{"formula": "orthorhombic GaIn4AsP4", "sg": "Imm2", "xc": "DFT (r2SCAN)", "lowest Γ-point phonon frequency excluding acoustic modes (imaginary reported as negative) [1/cm]": 49.34, "κl,avg (300 K) [W m⁻¹ K⁻¹]": 23.14, "average κL at 300 K (isotopically pure) [W m⁻¹ K⁻¹]": 23.31}
{"formula": "orthorhombic GePb5C2", "sg": "Pmm2", "xc": "DFT (PBEsol)", "remark": "without LO-TO splitting", "highest Γ-point phonon frequency [1/cm]": 540}
{"formula": "GaBNAs", "sg": "Amm2", "xc": "sX-LDA", "calculated band gap [eV]": 2.00}
{"formula": "rhombohedral Y2SH4", "sg": "R-3m", "xc": "TM", "calculated Eg^dir [eV]": 1.583}
{"formula": "tetragonal Al2In2PSb3", "sg": "P-4m2", "xc": "DFT (r2SCAN)", "hole effective mass mh* harmonically averaged over directions [mₑ]": 0.154}
{"formula": "monoclinic PbCl4 (lead(IV) chloride)", "sg": "C2/c", "case": "pressure: 3 GPa", "xc": "GW (G0W0 from HSE06)", "calculated band gap [eV]": 3.64}
{"formula": "orthorhombic Cd2MgS3", "sg": "Immm", "xc": "PET-OMAD-S (machine-learned potential)", "cell volume per atom [Å^3/atom]": 19.0}
{"formula": "CaSc2Au3", "sg": "P4/mmm", "xc": "rev-vdW-DF2", "density of electronic states g(E) within roughly 0.2 eV on either side of the Fermi level [states/eV per atom]": 0.695}